Computed values

Compound; Symmetry; Theory; Transverse wave speed cT in a polycrystalline solid [km s⁻¹]; Debye temperature from elastic constants [K]
Nb8Ni3Pt; I4mm; MACE-MPA-0 (machine-learned potential); 2.625; 347.3